Simulation summary

As1 Ge1 Se1 (space group Pnna, No. 52), Ru interstitial (Ruᵢ) by HSE06 (remark: a lower state may be missing; less sure for a partly filled d or f shell; a charge may not be stable; the guest may have taken a host atom's site; this method missed its lab check) -> transition level above valence band (-1/-2) 2.02 eV, transition level below conduction band (-1/-2) 0.29 eV, transition level above valence band (-2/-3) 2.28 eV, transition level below conduction band (-2/-3) 0.03 eV
substitutional nitrogen impurity (N_O) in amorphous In-Ga-Zn-O of composition In:Ga:Zn = 4:1:1, at an O site originally bonded to Ga at 1.82 Å, In at 2.11 Å, In at 2.17 Å by HSE06 (remark: a learned potential made the glass; not checked against measurements, and a related check on crystals missed; one site in one model) -> transition level above valence band (+1/-1) 1.65 eV